[WC] SrAuSi (P3m1): DOS within ~0.4 eV of EF = 0.546 states/eV per atom
[HSE] tetragonal bismuth oxytelluride (I4/mmm), Bi-site Ru, 1 in 10: DOS within ~0.4 eV of EF = 0.098 states/eV per atom, spin polarisation of the electronic states near the Fermi level = 95.56 %, total spin magnetic moment of the cell = 1 Bohr magnetons, largest single-site spin moment (m_max) = 1.194 Bohr magnetons
[r²SCAN] tetragonal SnAg2Au9 (P4/mmm), neutral vacancy on the Ag sublattice, 24-atom cell: DOS within ~0.4 eV of EF = 0.339 states/eV per atom
[DFT-LDA] epsilon-FeSi-type nickel monosilicide: DOS within ~0.4 eV of EF = 0.338 states/eV per atom